Relaxed structures from a DFT study of these cases:
- H2 adsorbed on amorphous MoO3 with 4.1 OH per nm² (a model of molybdenum's native oxide), carrying the product of O-H* + Mo(NMe2)4 → O-Mo(NMe2)3* + HNMe2
- the reaction Mo(NMe2)3* + H2 → MoH(NMe2)2* + HNMe2 on amorphous MoO3 with 4.1 OH per nm² (a model of molybdenum's native oxide), carrying the product of O-H* + Mo(NMe2)4 → O-Mo(NMe2)3* + HNMe2

They can include metastable forms and reference structures, such as a clean host or a free molecule. Learned potentials proposed many of the starting structures, and made any amorphous part.

A slab (C6H25Mo25N3O75, net moment 2 μB), relaxed in r2SCAN+rVV10 with the first 43 atoms held:
134
Lattice="13 0 0 -6.5 11.2583 0 0 0 30" pbc="T T F"
O -2.151 4.494 6
O -0.95 9.185 7.229
O 8.567 1.091 7.396
Mo -2.117 4.834 7.626
O -1.539 6.527 7.747
O 6.435 5.624 7.984
O 9.152 5.327 8.115
O -0.499 4.087 8.322
O 10.257 3.019 8.43
O 5.813 8.746 8.506
O 2.169 2.164 8.592
O 3.189 4.625 8.637
Mo -1.074 8.255 8.609
O 0.763 7.199 8.722
Mo 8.963 1.84 8.828
O 2.924 8.847 8.979
O 7.749 3.328 9.081
Mo 7.602 5.463 9.164
O -2.623 8.65 9.317
O 4.824 2.537 9.488
Mo 2.947 3.269 9.6
O 0.022 9.267 9.84
O 9.829 0.616 9.915
O -0.38 1.605 9.937
O 7.693 7.056 9.885
Mo 1.635 8.255 9.87
Mo -0.291 3.282 9.985
O -5.095 9.765 10.029
O 7.378 1.193 10.089
Mo 6.277 8.704 10.109
O -2.503 11.09 10.23
Mo 6.331 2.698 10.397
O 1.331 3.843 10.587
O 6.424 4.612 10.554
O -1.199 6.78 10.633
O 5.244 7.024 10.683
O 5.21 9.742 10.908
Mo -3.538 9.984 10.949
O 9.081 5.018 10.977
O -1.529 3.874 11.064
O 2.178 7.141 11.236
O 3.85 4.557 11.278
O 2.118 9.838 11.312
O 3.029 2.06 11.443
Mo 9.034 0.243 11.625
O 9.133 2.457 11.736
Mo 4.906 5.763 11.888
O -2.702 8.586 11.982
O 5.982 2.437 12.053
Mo 9.707 4.055 12.275
Mo -1.48 7.251 12.254
O -4.088 10.916 12.331
O 7.098 8.308 12.373
O 10.333 0.165 12.661
O 0.163 7.791 12.734
O 7.578 0.527 12.851
O -2.059 5.729 12.973
Mo 2.847 1.747 13.147
O 6.123 5.15 13.064
O 3.904 6.673 13.102
O 0.937 2.215 13.183
Mo 1.992 7.114 13.22
O 4.576 0.731 13.597
O 11.167 3.083 13.639
O 8.666 4.42 13.628
O 3.468 3.143 13.844
O 1.438 5.686 13.931
Mo 6.322 1.158 14.006
Mo 7.056 8.392 14.108
Mo -0.494 2.162 14.344
O -1.871 7.994 14.422
O 2.188 8.318 14.415
O 12.041 0.519 14.595
O 6.609 2.796 14.644
O 5.612 9.178 14.732
O 2.224 0.773 14.837
H -1.724 5.461 14.77
O -4.516 9.179 14.759
Mo 6.72 4.765 14.897
O 7.196 6.733 14.851
H -2.172 10.704 14.854
H 2.811 9.654 15.148
O 6.583 0.164 15.336
O 3.263 10.442 15.546
O -1.678 5.405 15.746
O -2.402 10.355 15.744
O 5.33 4.908 15.789
H 8.428 6.945 15.819
O -0.11 2.664 15.983
Mo -2.457 8.37 15.999
O 8.089 4.574 16.266
O -3.714 6.955 16.323
Mo 4.931 10.463 16.306
Mo -4.287 11.077 16.345
O -6.001 10.72 16.59
Mo 9.847 4.769 16.729
H 0.752 5.269 16.706
O 10.395 3.092 16.825
H 1.591 3.748 17.053
O -1.203 8.048 17.06
O 11.304 0.669 17.303
O 4.925 9.19 17.411
O -3.763 9.362 17.383
O 2.669 0.942 17.508
C 1.082 4.596 17.503
H 1.641 8.2 17.452
H 2.363 8.195 17.634
H -4.499 8.821 17.689
Mo -0.946 2.466 18.014
H 1.782 5.142 18.142
H 9.2 1.683 18.301
N -0.079 4.178 18.297
O 9.919 5.27 18.338
H -0.523 6.184 18.727
N 0.36 1.507 19.104
H 1.933 2.912 19.199
C 9.368 2.103 19.288
C -0.404 5.229 19.251
H 5.644 11.045 19.277
H 8.708 2.969 19.42
H -5.612 10.762 19.435
N 10.758 2.489 19.462
C 0.071 0.198 19.666
C 1.518 2.086 19.766
H -1.317 5.013 19.788
H 2.3 1.333 19.887
H 9.098 1.356 20.044
H 0.433 5.338 19.952
H 0.003 0.271 20.759
H 1.234 2.44 20.768
C 11.056 2.785 20.848
H -0.901 3.063 20.976
H 10.429 3.61 21.209
H 10.841 1.912 21.477

A slab (C6H25Mo25N3O75, net moment 2 μB), relaxed in r2SCAN+rVV10 with the first 43 atoms held:
134
Lattice="13 0 0 -6.5 11.2583 0 0 0 30" pbc="T T F"
O -2.151 4.494 6
O -0.95 9.185 7.229
O 8.567 1.091 7.396
Mo -2.117 4.834 7.626
O -1.539 6.527 7.747
O 6.435 5.624 7.984
O 9.152 5.327 8.115
O -0.499 4.087 8.322
O 10.257 3.019 8.43
O 5.813 8.746 8.506
O 2.169 2.164 8.592
O 3.189 4.625 8.637
Mo -1.074 8.255 8.609
O 0.763 7.199 8.722
Mo 8.963 1.84 8.828
O 2.924 8.847 8.979
O 7.749 3.328 9.081
Mo 7.602 5.463 9.164
O -2.623 8.65 9.317
O 4.824 2.537 9.488
Mo 2.947 3.269 9.6
O 0.022 9.267 9.84
O 9.829 0.616 9.915
O -0.38 1.605 9.937
O 7.693 7.056 9.885
Mo 1.635 8.255 9.87
Mo -0.291 3.282 9.985
O -5.095 9.765 10.029
O 7.378 1.193 10.089
Mo 6.277 8.704 10.109
O -2.503 11.09 10.23
Mo 6.331 2.698 10.397
O 1.331 3.843 10.587
O 6.424 4.612 10.554
O -1.199 6.78 10.633
O 5.244 7.024 10.683
O 5.21 9.742 10.908
Mo -3.538 9.984 10.949
O 9.081 5.018 10.977
O -1.529 3.874 11.064
O 2.178 7.141 11.236
O 3.85 4.557 11.278
O 2.118 9.838 11.312
O 3.029 2.061 11.444
Mo 9.032 0.244 11.624
O 9.134 2.457 11.737
Mo 4.906 5.763 11.887
O -2.7 8.587 11.982
O 5.982 2.437 12.053
Mo 9.707 4.056 12.276
Mo -1.479 7.251 12.254
O -4.088 10.916 12.331
O 7.104 8.307 12.368
O 10.332 0.164 12.659
O 0.164 7.789 12.735
O 7.578 0.528 12.852
O -2.06 5.729 12.973
Mo 2.847 1.747 13.147
O 6.124 5.15 13.063
O 3.904 6.672 13.102
O 0.938 2.219 13.185
Mo 1.99 7.106 13.221
O 4.576 0.731 13.597
O 11.167 3.084 13.639
O 8.667 4.42 13.629
O 3.47 3.143 13.844
O 1.436 5.671 13.916
Mo 6.322 1.159 14.006
Mo 7.059 8.392 14.103
Mo -0.494 2.163 14.345
O -1.869 7.994 14.424
O 2.185 8.296 14.43
O 12.042 0.52 14.59
O 6.608 2.798 14.644
O 5.613 9.179 14.721
O 2.224 0.774 14.837
H -1.728 5.462 14.769
O 7.196 6.734 14.849
O -4.515 9.18 14.757
Mo 6.719 4.767 14.896
H -2.172 10.706 14.858
H 2.813 9.647 15.134
O 6.582 0.167 15.338
O 3.262 10.437 15.53
O -1.68 5.401 15.745
O -2.403 10.356 15.747
O 5.329 4.91 15.787
H 8.428 6.944 15.817
O -0.114 2.661 15.986
Mo -2.458 8.371 16
O 8.086 4.575 16.267
O -3.715 6.954 16.322
Mo 4.929 10.459 16.297
Mo -4.29 11.077 16.345
O -6.004 10.72 16.585
Mo 9.845 4.769 16.729
H 0.737 5.271 16.716
O 10.389 3.09 16.825
H 1.581 3.751 17.057
O -1.209 8.045 17.063
O 11.297 0.665 17.297
O 4.925 9.185 17.399
O -3.768 9.361 17.382
O 2.663 0.94 17.51
C 1.069 4.595 17.511
H -4.506 8.82 17.685
Mo -0.957 2.459 18.012
H 1.768 5.14 18.152
H 9.186 1.681 18.293
N -0.09 4.17 18.303
O 9.918 5.27 18.338
H -0.536 6.171 18.753
N 0.348 1.499 19.104
H 1.922 2.903 19.201
C 9.353 2.1 19.281
C -0.413 5.212 19.267
H 5.635 11.035 19.271
H 8.699 2.971 19.409
H -5.621 10.755 19.434
N 10.746 2.475 19.46
C 0.06 0.189 19.663
C 1.504 2.079 19.769
H -1.325 4.99 19.805
H 2.285 1.326 19.895
H 9.075 1.355 20.036
H 0.425 5.314 19.967
H -0.01 0.26 20.756
H 1.217 2.436 20.769
C 11.043 2.761 20.847
H -0.911 3.029 20.98
H 10.424 3.591 21.213
H 10.818 1.888 21.472
H -0.123 4.993 22.746
H 0.325 4.583 23.172

A slab (C6H23Mo25N3O75, net moment 2 μB), relaxed in r2SCAN+rVV10 with the first 43 atoms held:
132
Lattice="13 0 0 -6.5 11.2583 0 0 0 30" pbc="T T F"
O -2.151 4.494 6
O -0.95 9.185 7.229
O 8.567 1.091 7.396
Mo -2.117 4.834 7.626
O -1.539 6.527 7.747
O 6.435 5.624 7.984
O 9.152 5.327 8.115
O -0.499 4.087 8.322
O 10.257 3.019 8.43
O 5.813 8.746 8.506
O 2.169 2.164 8.592
O 3.189 4.625 8.637
Mo -1.074 8.255 8.609
O 0.763 7.199 8.722
Mo 8.963 1.84 8.828
O 2.924 8.847 8.979
O 7.749 3.328 9.081
Mo 7.602 5.463 9.164
O -2.623 8.65 9.317
O 4.824 2.537 9.488
Mo 2.947 3.269 9.6
O 0.022 9.267 9.84
O 9.829 0.616 9.915
O -0.38 1.605 9.937
O 7.693 7.056 9.885
Mo 1.635 8.255 9.87
Mo -0.291 3.282 9.985
O -5.095 9.765 10.029
O 7.378 1.193 10.089
Mo 6.277 8.704 10.109
O -2.503 11.09 10.23
Mo 6.331 2.698 10.397
O 1.331 3.843 10.587
O 6.424 4.612 10.554
O -1.199 6.78 10.633
O 5.244 7.024 10.683
O 5.21 9.742 10.908
Mo -3.538 9.984 10.949
O 9.081 5.018 10.977
O -1.529 3.874 11.064
O 2.178 7.141 11.236
O 3.85 4.557 11.278
O 2.118 9.838 11.312
O 3.029 2.061 11.443
Mo 9.031 0.244 11.624
O 9.134 2.457 11.736
Mo 4.906 5.763 11.887
O -2.7 8.587 11.982
O 5.982 2.437 12.053
Mo 9.707 4.056 12.275
Mo -1.48 7.251 12.254
O -4.089 10.916 12.331
O 7.104 8.306 12.368
O 10.331 0.165 12.659
O 0.164 7.789 12.735
O 7.578 0.527 12.852
O -2.06 5.729 12.973
Mo 2.847 1.747 13.147
O 6.123 5.149 13.063
O 3.903 6.672 13.102
O 0.938 2.219 13.185
Mo 1.99 7.106 13.22
O 4.576 0.731 13.597
O 11.167 3.084 13.64
O 8.666 4.42 13.628
O 3.469 3.143 13.844
O 1.436 5.671 13.916
Mo 6.321 1.159 14.006
Mo 7.059 8.392 14.103
Mo -0.494 2.163 14.345
O -1.869 7.994 14.424
O 2.185 8.297 14.43
O 12.041 0.52 14.59
O 6.607 2.797 14.644
O 5.613 9.178 14.721
O 2.223 0.773 14.836
H -1.724 5.462 14.771
O 7.196 6.734 14.849
O -4.515 9.179 14.757
Mo 6.72 4.766 14.897
H -2.173 10.706 14.858
H 2.813 9.647 15.132
O 6.582 0.166 15.338
O 3.262 10.437 15.528
O -1.678 5.402 15.747
O -2.403 10.356 15.747
O 5.33 4.91 15.788
H 8.429 6.944 15.816
O -0.113 2.66 15.986
Mo -2.458 8.371 16
O 8.088 4.574 16.266
O -3.714 6.953 16.322
Mo 4.927 10.459 16.297
Mo -4.291 11.077 16.344
O -6.005 10.72 16.585
Mo 9.846 4.769 16.73
H 0.749 5.258 16.718
O 10.392 3.091 16.826
H 1.589 3.737 17.067
O -1.209 8.047 17.063
O 11.295 0.664 17.297
O 4.924 9.185 17.398
O -3.769 9.362 17.382
O 2.662 0.942 17.508
C 1.078 4.585 17.517
H -4.506 8.82 17.686
Mo -0.956 2.456 18.015
H 1.776 5.129 18.158
H 9.184 1.695 18.293
N -0.085 4.165 18.306
O 9.918 5.27 18.338
H -0.527 6.169 18.746
N 0.345 1.49 19.106
H 1.916 2.896 19.217
C 9.355 2.102 19.285
C -0.411 5.212 19.265
H 5.627 11.029 19.268
H 8.7 2.97 19.428
H -5.63 10.743 19.432
N 10.747 2.479 19.463
C 0.053 0.179 19.662
C 1.503 2.063 19.775
H -1.327 4.995 19.798
H 2.285 1.31 19.887
H 9.082 1.348 20.033
H 0.424 5.314 19.97
H -0.019 0.248 20.755
H 1.218 2.405 20.78
C 11.044 2.765 20.85
H -0.91 3.035 20.982
H 10.423 3.594 21.215
H 10.822 1.891 21.474

A slab (C4H18Mo25N2O75, net moment 2 μB), relaxed in r2SCAN+rVV10 with the first 43 atoms held:
124
Lattice="13 0 0 -6.5 11.2583 0 0 0 30" pbc="T T F"
O -2.15 4.494 6
O -0.95 9.185 7.228
O 8.567 1.091 7.396
Mo -2.117 4.834 7.626
O -1.539 6.527 7.747
O 6.435 5.624 7.984
O 9.152 5.327 8.115
O -0.499 4.086 8.322
O 10.257 3.019 8.43
O 5.812 8.746 8.506
O 2.169 2.164 8.592
O 3.189 4.625 8.637
Mo -1.074 8.255 8.609
O 0.763 7.199 8.722
Mo 8.962 1.84 8.828
O 2.924 8.847 8.979
O 7.749 3.328 9.081
Mo 7.602 5.463 9.164
O -2.623 8.65 9.317
O 4.824 2.537 9.488
Mo 2.947 3.269 9.6
O 0.022 9.267 9.84
O 9.829 0.616 9.915
O -0.38 1.605 9.936
O 7.693 7.056 9.885
Mo 1.635 8.255 9.87
Mo -0.29 3.282 9.985
O -5.095 9.765 10.029
O 7.378 1.193 10.089
Mo 6.277 8.704 10.109
O -2.503 11.09 10.23
Mo 6.331 2.698 10.397
O 1.331 3.843 10.587
O 6.424 4.612 10.554
O -1.199 6.78 10.633
O 5.244 7.024 10.683
O 5.21 9.742 10.908
Mo -3.538 9.984 10.949
O 9.081 5.018 10.977
O -1.529 3.874 11.064
O 2.178 7.141 11.236
O 3.85 4.557 11.278
O 2.118 9.838 11.312
O 3.018 2.066 11.494
Mo 9.033 0.248 11.624
O 9.09 2.457 11.692
Mo 4.897 5.767 11.89
O -2.705 8.59 11.975
O 5.972 2.427 12.053
Mo 9.677 4.041 12.274
Mo -1.491 7.242 12.253
O 7.237 8.276 12.307
O -4.085 10.91 12.348
O 10.337 0.192 12.662
O 0.184 7.744 12.723
O 7.567 0.53 12.852
O -2.131 5.765 12.961
O 6.107 5.148 13.074
O 3.899 6.674 13.094
Mo 2.793 1.712 13.181
O 0.902 2.129 13.226
Mo 1.955 7.046 13.216
O 11.08 3.049 13.518
O 4.561 0.721 13.641
O 8.605 4.383 13.61
O 1.445 5.558 13.818
O 3.414 3.09 13.913
Mo 6.306 1.163 14.001
Mo 7.187 8.375 14.037
Mo -0.561 2.293 14.362
O -1.728 8.105 14.388
O 2.153 8.158 14.507
O 5.735 9.235 14.553
O 6.592 2.799 14.655
O -4.397 9.161 14.702
O 7.32 6.724 14.798
O 11.998 0.708 14.939
Mo 6.779 4.773 14.876
O 2.214 0.737 14.994
H 2.843 9.492 15.005
H -2.155 10.743 14.997
O 6.596 0.177 15.343
O 3.322 10.304 15.341
H 8.782 6.727 15.551
O -0.23 3.259 15.74
O 5.415 4.972 15.797
O -2.382 10.349 15.868
Mo -2.332 8.335 15.98
O -3.389 6.728 16.095
Mo 4.942 10.241 16.211
O 8.132 4.576 16.311
Mo -4.327 10.947 16.427
O -6.055 10.523 16.64
H 9.979 2.236 16.673
H -1.216 4.376 16.664
O -1.066 8.001 17.02
H 8.205 0.885 17.124
O 4.835 8.813 17.082
O -1.757 4.942 17.27
O -3.759 9.14 17.324
O 11.001 0.242 17.466
Mo 9.41 4.964 17.535
O 2.514 0.714 17.714
H -4.42 8.552 17.711
H 1.237 10.609 17.837
C 7.816 0.419 18.057
H 6.829 0.857 18.225
Mo 10.064 1.681 18.304
H -0.03 0.942 18.363
H 0.537 2.605 18.573
O 9.261 3.463 18.563
O 8.947 6.164 18.627
C -0.038 1.795 19.031
N 8.72 0.678 19.157
N 11.595 2.238 19.299
H -0.931 4.214 19.857
H 0.449 1.518 19.971
C -1.427 3.329 20.27
H 1.878 10.287 20.386
C 8.428 0.121 20.45
H 10.555 3.592 20.544
H 7.462 0.489 20.811
H 9.205 0.401 21.159
H -0.883 3.016 21.166
